cubic RuCuZn₂ (Fm3̄m) by LDA => average volume per atom 12.2 Å3/atom
monoclinic GdGaO₃ (C2/m) by PBEsol => average distance from Ga to its 4 nearest neighbors 1.949 Å, average distance from Gd to its 4 nearest neighbors 2.261 Å
orthorhombic IrCoCu₂Al₄ (Cmm2) by PBEsol (remark: doubtful) => ρ(300 K) 23.4 μΩ-cm
NiAs-type TiSe (P63/mmc), -1% biaxial strain in the (11-20) plane by r²SCAN => near-Fermi-level density of states (DOS, window half-width ≈ 0.2 eV) 0.634 states/eV per atom, mean carrier speed at the Fermi energy 2.366 10⁵ m/s, strain energy per atom 2.193 meV/atom, average of the two in-plane principal stresses (tension taken as positive) -2.106 GPa
tetragonal TiW (P4/nmm) by PBEsol => average volume per atom 15.9 Å3/atom
rhombohedral Hf₂V₃Pt (R3̄m), -0.75% uniaxial strain along [0001] by r²SCAN => calculated band gap 0.00 eV
cubic In₄AsP₃ (Pm3̄m), -2% uniaxial strain along [110] by GFN1-xTB (tight binding) => average volume per atom 19.7 Å3/atom
tetragonal CaIrCoSi₂ (I4̄m2) by r²SCAN => phonon-induced electrical resistivity parallel to the basal plane at 300 K 14.22 μΩ-cm, c-axis ρ_e-ph at 300 K 8.808 μΩ-cm, electron-phonon coupling strength λ 0.197, electron MFP at 300 K 14.52 nm